DFT results

Q: What does HSE06 give for Sb substituting for Si in IrPtSi4 (Fddd) (1 in 16)?
A: The substitution energy is 1.30 eV.

Task: estimate the LDA result for Sn substituting for Mg in Mg2SiO4 (Fd-3m) (1 in 16) (remark: doubtful: it includes the strain energy of another functional's geometry).
Answer: substitution energy 6.38 eV

Task: estimate the PBEsol result for Y substituting for Ti (Y_{Ti}) in corundum-type Ti2O3 (No. 167) (substituted fraction x = 1/16).
Answer: substitution energy -0.50 eV

Q: What does PBEsol give for Cd substituting for In (Cd_{In}) (site 2 of 3) in Ag2In5 (No. 139) (substituted fraction x = 1/25)?
A: The substitution energy is 0.00 eV.

Task: estimate the vdW-DF2 result for P substituting for Se (P_{Se}) in Cd2Hg2S3Se (No. 6) (substituted fraction x = 1/4).
Answer: substitution energy 1.42 eV

Q: What does HSE06 give for Sn substituting for In (Sn_{In}) (next to 2 In and 10 Sr) in Sr7In3O2 (No. 10) (substituted fraction x = 1/6)?
A: The substitution energy is -0.54 eV.

Q: What does PET-OMat-S (machine-learned potential) give for Co substituting for Pd (Co_{Pd}) in SrPdP (No. 198) (substituted fraction x = 1/8)?
A: The substitution energy is 0.68 eV.

Q: What does HSE06 give for Sn substituting for Bi (Sn_{Bi}) (site 2 of 3) in Bi3SbTe6 (No. 11) (substituted fraction x = 1/12) (remark: doubtful: it includes the strain energy of another functional's geometry)?
A: The substitution energy is 0.45 eV.

Q: What does PBEsol give for Hg substituting for Ga (Hg_{Ga}) (5-fold site) in SrAu2Ga2 (No. 67) (substituted fraction x = 1/12)?
A: The substitution energy is 0.56 eV.

Q: What does HSE06 give for B substituting for N in Sc3AlN2 (P63/mmc) (1 in 16)?
A: The substitution energy is 4.63 eV.

Q: What does PBEsol give for Zn substituting for Cu (Zn_{Cu}) in CuHgF5 (No. 12) (substituted fraction x = 1/4)?
A: The substitution energy is -1.80 eV.

Q: What does r2SCAN give for Zn substituting for Cu in CuInTe2 (I-42d) (1 in 8)?
A: The substitution energy is 0.26 eV.

Task: estimate the HSE06 result for Se substituting for P (Se_{P}) (site 1 of 2) in La5P4S (No. 12) (substituted fraction x = 1/12).
Answer: substitution energy -1.05 eV

Task: estimate the r²SCAN+rVV10 result for Ta substituting for Zr (Ta_{Zr}) (next to 3 C and 3 N) in Zr2TiCN2 (No. 156) (substituted fraction x = 1/8) (remark: doubtful: it includes the strain energy of another functional's geometry).
Answer: substitution energy 1.14 eV

Q: What does SevenNet-l3i5 (machine-learned potential) give for Zr substituting for Ti (Zr_{Ti}) in Ti2Co3Si (No. 194) (substituted fraction x = 1/12)?
A: The substitution energy is 0.07 eV.

Task: estimate the r²SCAN+rVV10+SOC result for Ge substituting for In (Ge_{In}) (site 2 of 3) in MgLa2Zn3In4 (No. 21) (substituted fraction x = 1/12).
Answer: substitution energy 0.29 eV

Task: estimate the r²SCAN+rVV10 result for vanadium substituting for Ru in FeSi-type RuSi (substituted fraction x = 1/16).
Answer: substitution energy 0.34 eV

Q: What does r2SCAN give for Ga substituting for Zn (Ga_{Zn}) in a sheet of ZnIn2Se4 (substituted fraction x = 1/4)?
A: The substitution energy is -0.27 eV.

Task: estimate the r2SCAN result for Co substituting for Ni (Co_{Ni}) (next to 3 Ge and 3 Si) in Pt4Ni4Ge5Si3 (No. 8) (substituted fraction x = 1/8).
Answer: substitution energy 0.09 eV

Task: estimate the HSE06 result for Ga substituting for Ge (Ga_{Ge}) (site 6 of 6) in Ge11C (No. 5) (substituted fraction x = 1/22) (remark: doubtful: it includes the strain energy of another functional's geometry).
Answer: substitution energy 0.01 eV

Task: estimate the LDA result for Hg substituting for Cu (Hg_{Cu}) in alpha-CuInSe2 (substituted fraction x = 1/8) (remark: doubtful: it includes the strain energy of another functional's geometry).
Answer: substitution energy 0.97 eV

Task: estimate the WC result for Au substituting for Ru (Au_{Ru}) (next to 8 Al, 2 Co, 1 Ni and 3 Ru) in Ru3CoNi2Al6 (No. 38) (substituted fraction x = 1/6) (remark: doubtful: it includes the strain energy of another functional's geometry).
Answer: substitution energy 0.58 eV

Task: estimate the optPBE-vdW result for Ba substituting for La (Ba_{La}) (15-fold site) in La2Zn5Sn (No. 11) (substituted fraction x = 1/8) (remark: doubtful: it includes the strain energy of another functional's geometry).
Answer: substitution energy 1.05 eV

Q: What does r²SCAN+rVV10 give for Al substituting for Ga (Al_{Ga}) (next to 2 As and 2 Sb) in ordered GaAs0.25Sb0.75 (No. 115) (substituted fraction x = 1/16)?
A: The substitution energy is -0.18 eV.

Q: What does r²SCAN+D4 give for Cl substituting for Se (Cl_{Se}) (3-fold site) in RbTlCdSe2 (No. 12) (substituted fraction x = 1/12) (remark: doubtful: it includes the strain energy of another functional's geometry)?
A: The substitution energy is 0.00 eV.

Q: What does r2SCAN give for Cd substituting for Al (Cd_{Al}) in Heusler NbRu2Al (substituted fraction x = 1/8)?
A: The substitution energy is 2.64 eV.

Task: estimate the r²SCAN+SOC result for Sc substituting for In (Sc_{In}) (site 2 of 2) in La9In3O2 (No. 164) (substituted fraction x = 1/6) (remark: doubtful: it includes the strain energy of another functional's geometry).
Answer: substitution energy 1.93 eV

Q: What does MACE-MPA-0 (machine-learned potential) give for Mg substituting for In (site 4 of 6) in In6GaPAs6 (Imm2) (1 in 12)?
A: The substitution energy is -0.42 eV.

Task: estimate the PBEsol result for As substituting for S (As_{S}) (site 1 of 5) in CdZn5S5Se (No. 8) (substituted fraction x = 1/15).
Answer: substitution energy 2.44 eV

Q: What does LDA give for Sb substituting for Ir in NbIr (P4/mmm) (1 in 16) (remark: doubtful: it includes the strain energy of another functional's geometry)?
A: The substitution energy is 0.72 eV.

Q: What does r2SCAN give for In substituting for Ir (In_{Ir}) in RuIrNi2Al4 (No. 166) (substituted fraction x = 1/4)?
A: The substitution energy is 3.72 eV.

Task: estimate the PBEsol result for C substituting for P (C_{P}) in Ta4CoP (No. 97) (substituted fraction x = 1/4).
Answer: substitution energy 2.96 eV